Formula; Functional; Result
Pm-3m YZn(111) on Pnnm In4Te3(010); r2SCAN+rVV10; "closest atomic contact across the interface 2.68 Å; interface dipole (ID) -1.72 eV"
cubic Au(111)/rhombohedral KPrTe2(10-14), coincidence cell 3; r2SCAN+rVV10; "closest atomic contact across the interface 2.83 Å; interface dipole (ID) 1.50 eV"
P6/mmm TaB2(10-12) on Fdd2 Sr3As4(010); r2SCAN+rVV10; "closest atomic contact across the interface 2.47 Å; interface dipole (ID) 1.01 eV"
hexagonal Ti5Si3(0001)/orthorhombic Bi2O2S(110); r2SCAN+rVV10; "closest atomic contact across the interface 1.79 Å; interface dipole (ID) -0.261 eV"
monoclinic MoO2(10-1)/tetragonal Bi2MgO6(101); r2SCAN+rVV10; "closest atomic contact across the interface 1.68 Å; interface dipole (ID) 0.234 eV"
cubic Nb(110)/hexagonal CaAgAs(10-10), coincidence cell 2; r2SCAN+rVV10; "closest atomic contact across the interface 2.58 Å; interface dipole (ID) 1.12 eV"
hexagonal NbN(10-10)/orthorhombic YAlO3(100); r2SCAN+rVV10; "closest atomic contact across the interface 2.08 Å; interface dipole (ID) 0.886 eV"
P63/mmc Re(0001) on F-43m CdS(111)A; r2SCAN+rVV10; "closest atomic contact across the interface 2.32 Å; interface dipole (ID) 0.439 eV"
Pm-3m HoHg(111) on C2/c CaGa4O7(20-1); r2SCAN+rVV10; "closest atomic contact across the interface 2.16 Å; interface dipole (ID) -0.347 eV"
tetragonal NbP(101)/cubic RbGeI3(100), coincidence cell 3; r2SCAN+rVV10; "closest atomic contact across the interface 2.36 Å; interface dipole (ID) -0.784 eV"
tetragonal ZnSiAs2(100)/cubic MgAl2O4(100); r2SCAN+rVV10; closest atomic contact across the interface 1.62 Å
orthorhombic Y3Ge4(001)/hexagonal CaIn2P2(0001); r2SCAN+rVV10; "closest atomic contact across the interface 2.71 Å; interface dipole (ID) -1.27 eV"